low-cristobalite SiO2(101) (single-silanol coverage: 4.9 nm⁻²), band of the bend of OH bonded to Si (mixed with the bend of CH bonded to two C and Ru; 2 modes per cell) at the reacting site after the step O-H* + Ru(EtCp)(dmpd) → O-Ru(EtCp)* + Hdmpd (dmpd = 2,4-dimethylpentadienyl), 1.6 nm² cell
functional: rev-vdW-DF2
remark: such values missed their lab check in r2SCAN+rVV10; the product may have lower forms
harmonic wavenumber (intensity-weighted mean): 1042 cm-1

(001) face of silicon (2×1 structure, rest of the surface covered with H), band of the Si-H stretch of SiH bonded to two Si (one mode per cell) at the reacting site after the step Cl* + H* → HCl(g) (with both atoms from the first of two neighbouring top atoms that aren't dimerised (SiH-Cl and SiH-H); each site atom also has an outer H), 2.4 nm² cell
functional: r²SCAN+rVV10
remark: the product may have lower forms
harmonic wavenumber: 2166 cm-1
anharmonic wavenumber (Morse estimate): 2086 cm-1
harmonic wavenumber with D in place of H: 1558 cm-1

beta-Si3N4, (Hf_Si–P_Si) defect complex, charge -1, C1 but nearly Cs symmetry, local vibrational mode: the only one, mostly of atoms other than the defect's P, in a phonon gap
functional: RPBE at r²SCAN's lattice
remark: its lab check passed, but had no case like this; the structure may be metastable in r2SCAN
harmonic wavenumber: 774 cm-1